We ran RPBE at r2SCAN's lattice on the aluminum vacancy next to a hydrogen interstitial (V_Al–H_i) in AlAs (aluminum arsenide) (charge -2, C3v symmetry) and found that its length of the H–As bond at the defect center in a supercell of 64 lattice sites with single-k-point sampling is 1.527 angstrom.